Calculated properties

* RbAgPdCl6 [P312, No. 149]: r2SCAN+rVV10 per-atom electron population of the occupied Cl(3p) states 5.4, normalized first moment of the occupied Cl 3p projected density of states about the VBM -2.52 eV
* Sr3Ni4Sb4 [I-43m]: r²SCAN PDOS(E_F) of strontium 4d orbitals per eV per atom of Sr 0.19, PDOS(E_F) of nickel 3d orbitals per eV per atom of Ni 0.82, PDOS(E_F) of antimony 5s orbitals per eV per atom of Sb 0.052, PDOS(E_F) of antimony 5p orbitals per eV per atom of Sb 0.50
* C4H8Cl3MnN [Cmc21]: r2SCAN+rVV10 magnetization M 0.00 μ_B/atom
* C5H3Cl2HgI2N [C2/c]: r2SCAN+rVV10 per-atom electron population of the occupied Hg(5d) states 9.9, normalized first moment of the occupied Hg 5d projected density of states about the VBM -6.04 eV, per-atom electron population of the occupied C(2p) states 2.7, normalized first moment of the occupied C 2p projected density of states about the VBM -5.84 eV, per-atom electron population of the occupied N(2p) states 3.5, normalized first moment of the occupied N 2p projected density of states about the VBM -4.65 eV